Computed values

Q: What does PET-MAD-S 1.6 (machine-learned potential) give for orthorhombic Ti3Hf2SiCN3 (Imm2)?
A: The lowest optical phonon frequency at Γ (imaginary shown as negative) is 42.36 cm^-1.

Task: estimate the SevenNet-0 (machine-learned potential) result for orthorhombic ordered WGe0.5Si1.5 (Cmmm) (-1% strain applied along the [100] axis).
Answer: lowest optical phonon frequency at Γ (imaginary shown as negative) 70.01 cm^-1

Task: estimate the MACE-MPA-0 (machine-learned potential) result for trigonal MnFe5 (P-3m1).
Answer: lowest optical phonon frequency at Γ (imaginary shown as negative) 59.28 cm^-1

Q: What does PET-MAD-S 1.6 (machine-learned potential) give for trigonal Hg6S3Se2Te (P3m1)?
A: The lowest optical phonon frequency at Γ (imaginary shown as negative) is 15.20 cm^-1.

Q: What does MACE-MPA-0 (machine-learned potential) give for rhombohedral V2Hf2N3 (R3m)?
A: The lowest optical phonon frequency at Γ (imaginary shown as negative) is 75.67 cm^-1.

Task: estimate the PET-MAD-S 1.6 (machine-learned potential) result for WMoSe6 (P4/mmm).
Answer: lowest optical phonon frequency at Γ (imaginary shown as negative) -65.97 cm^-1

Task: estimate the MACE-MPA-0 (machine-learned potential) result for a sheet of Ge2P2Te (isotropic in-plane strain of -1.2%).
Answer: lowest optical phonon frequency at Γ (imaginary shown as negative) 20.70 cm^-1

Q: What does PBE give for orthorhombic ordered Ge0.5Si0.5O2 (Cmmm) (+2% strain applied along the [010] axis)?
A: The lowest optical phonon frequency at Γ (imaginary shown as negative) is 183.5 cm^-1 and the relative permittivity εr (electronic contribution, averaged over directions) is 3.985.

Task: estimate the PBE result for rutile SnO2 (P42/mnm) (+1% biaxial strain in the (001) plane).
Answer: lowest optical phonon frequency at Γ (imaginary shown as negative) 116.1 cm^-1

Q: What does SevenNet-0 (machine-learned potential) give for trigonal ordered CuGa0.5Al0.5O2 (P-3m1)?
A: The lowest optical phonon frequency at Γ (imaginary shown as negative) is 51.20 cm^-1.

Task: estimate the GFN1-xTB (tight binding) result for CuPt-ordered Ga0.5Al0.5As (-1.5% strain applied along the [0001] axis).
Answer: lowest optical phonon frequency at Γ (imaginary shown as negative) 41.85 cm^-1

Task: estimate the PBE result for monoclinic ordered Sc0.75In0.25N (C2/m) (pressure: 4.5 GPa).
Answer: lowest optical phonon frequency at Γ (imaginary shown as negative) 135.5 cm^-1, relative permittivity εr (electronic contribution, averaged over directions) 9.611 and static refractive index n(0) averaged over directions 3.100

Q: What does LDA give for orthorhombic arsenic?
A: The lowest optical phonon frequency at Γ (imaginary shown as negative) is 21.04 cm^-1.

Q: What does SevenNet-l3i5 (machine-learned potential) give for trigonal Al2NP (P3m1) (biaxially strained by -1% in the (0001) plane)?
A: The lowest optical phonon frequency at Γ (imaginary shown as negative) is 141.5 cm^-1.

Task: estimate the PBE+D3 result for alpha-calcium difluoride.
Answer: lowest optical phonon frequency at Γ (imaginary shown as negative) 243.0 cm^-1, relative permittivity εr (electronic contribution, averaged over directions) 2.263, static refractive index n(0) averaged over directions 1.504 and birefringence (ne − no) 0.000
As measured, it has an electronic permittivity of 2.04 and a refractive index of 1.434 (fluorspar, at 589 nm). As measured, CaF2 (Fm-3m) has a size of the birefringence of 0.0025 (evaporated film, from columnar microstructure, optic axis normal to film).

Task: estimate the PBE+D3(BJ) result for orthorhombic ZrP5 (Cmcm).
Answer: lowest optical phonon frequency at Γ (imaginary shown as negative) 80.70 cm^-1

Q: What does PBE give for tetragonal ordered Sc0.25Ga0.25Al0.5N (P4mm)?
A: The lowest optical phonon frequency at Γ (imaginary shown as negative) is 141.6 cm^-1.

Q: What does Stillinger-Weber (force field) give for orthorhombic ordered Cd0.4Zn0.6Se0.2Te0.8 (Imm2)?
A: The lowest optical phonon frequency at Γ (imaginary shown as negative) is 43.81 cm^-1.

Q: What does PBEsol give for LiBiSe2 (R-3m)?
A: The lowest optical phonon frequency at Γ (imaginary shown as negative) is 70.47 cm^-1.

Q: What does PBE+D3(BJ) give for hexagonal MoTaS2Se2 (P-6m2)?
A: The lowest optical phonon frequency at Γ (imaginary shown as negative) is 25.07 cm^-1.

Task: estimate the PET-OMat-S (machine-learned potential) result for tetragonal In5NAs4 (I-4m2).
Answer: lowest optical phonon frequency at Γ (imaginary shown as negative) 39.97 cm^-1

Q: What does PBEsol give for alpha-quartz silicon dioxide (biaxially strained by -1.2% in the (0001) plane)?
A: The lowest optical phonon frequency at Γ (imaginary shown as negative) is 124.8 cm^-1, the relative permittivity εr (electronic contribution, averaged over directions) is 2.513, the static refractive index n(0) averaged over directions is 1.585 and the birefringence (ne − no) is 0.015.
When unstrained SiO2 (quartz, P3121) is measured, the refractive index is 1.544 (optical frequencies) and the size of the birefringence is 0.009 (approximate value). When unstrained SiO2 (α-quartz, P3121) is measured, the electronic permittivity is 2.4.

Task: estimate the PET-OMat-S (machine-learned potential) result for tetragonal MnBaGe2 (I4/mmm).
Answer: lowest optical phonon frequency at Γ (imaginary shown as negative) 33.27 cm^-1

Task: estimate the PBE result for a sheet of scandium orthoaluminate.
Answer: lowest optical phonon frequency at Γ (imaginary shown as negative) -47.27 cm^-1